## AlN, nitrogen-site chlorine (Cl$_{\mathrm{N}}$), charge -1, spin 1/2, about Cs symmetry, nucleus: Al with 4 N at 1.87 to 1.90 Å, 5.22 Å from the atom with the most spin, mean of 2 alike
hybrid DFT (HSE06) results
remark: the isotropic part lacks core polarization
smallest-magnitude principal component of A(²⁷Al): 10.6 MHz
intermediate-magnitude principal value of the ²⁷Al hyperfine tensor: 10.7 MHz
largest-magnitude principal value of the ²⁷Al hyperfine tensor: 12.1 MHz